Calculated properties

ReO3 (P6_322, hexagonal), +1.5% biaxial strain parallel to (0001) / GGA-PBE / density of states within about 0.2 eV of the Fermi level 0.222 states/eV per atom / energy relative to the unstrained cell 4.831 meV/atom / mean in-plane stress, positive in tension 4.572 GPa
bcc Fe (Im-3m, cubic) / r²SCAN / density of states within about 0.2 eV of the Fermi level 0.735 states/eV per atom / mean Fermi velocity 4.494 10⁵ m/s / spin polarisation near the Fermi level -66.51 % / shear modulus (Hill average) 68.32 GPa / Young's modulus (Hill average) 181.7 GPa / elastic constant C11 227.1 GPa; vs experiment: shear modulus = 84 GPa (α, bcc), Young's modulus = 207 GPa (ingot iron), C11 = 226 GPa (α, 298 K)